formula	space group	case	theory	ΔEf [eV]
monoclinic Cs₆Cu₁₂ScTi₂Mo₂ReTe₈Se₁₂S₄	C2, #5	neutral vacant Cu site (VCu), Cu-rich	r2SCAN meta-GGA	1.0